First-principles data

compound & symmetry & theory & remark & excess enthalpy over a mechanical mixture of I-4m2 BaCdCu2Zn and I-4m2 BaCdCu2Hg [meV per atom] \\
\hline
Ba2Cd2Cu4ZnHg & C222, orthorhombic & LDA & doubtful: it includes the strain energy of another functional's geometry & -1.279 \\